Calculated properties

formula, symmetry, theory, theoretical electronic band gap [eV]
Sc5YN6, P2/m, HSEsol, 0.8